Computed values

Within r2SCAN meta-GGA, the gadolinium tungsten oxide Gd2W4O15 (space group P21/c) is found to have a magnetic moment per atom of 0.00 μB per atom.
the zirconium tantalum sulfide ZrTa4S8 (space group P63/mmc) was studied in r2SCAN meta-GGA, where its g(EF) equals 0.084 per eV per atom.
Within r2SCAN meta-GGA, Ba2MgB2S6 (space group R-3m) is found to have a conduction-band effective mass parallel to the ab plane of 0.42 m_e and an electron effective mass along c of 0.55 m_e.
the rubidium silver plutonium telluride RbAgPuTe3 (space group Cmcm) was studied in r²SCAN+rVV10, where its minimum silver–tellurium bond distance d_min equals 2.76 Å, its minimum plutonium–tellurium bond distance d_min equals 3.07 Å and its minimum rubidium–tellurium bond distance d_min equals 3.65 Å.